DFT results

We ran r2SCAN meta-GGA on MgNa<sub>2</sub>Sn (#194) and found that its electron occupation of the 5s subshell per tin atom is 1.7, its centroid of the occupied Sn 5s PDOS (E<sub>VBM</sub> = 0) is -7.04 eV, its electron occupation of the 5p subshell per tin atom is 4.3 and its centroid of the occupied Sn 5p PDOS (E<sub>VBM</sub> = 0) is -1.50 eV.
We ran r²SCAN+rVV10 on Hg<sub>4</sub>SSe<sub>2</sub>Te (#121) and found that its orbital-resolved DOS at E<sub>F</sub> for Hg 5d (eV⁻¹ per Hg atom) is 0.001, its orbital-resolved DOS at E<sub>F</sub> for Te 5s (eV⁻¹ per Te atom) is 0.00, its orbital-resolved DOS at E<sub>F</sub> for Te 5p (eV⁻¹ per Te atom) is 0.012, its orbital-resolved DOS at E<sub>F</sub> for Se 4p (eV⁻¹ per Se atom) is 0.010 and its orbital-resolved DOS at E<sub>F</sub> for S 3p (eV⁻¹ per S atom) is 0.008.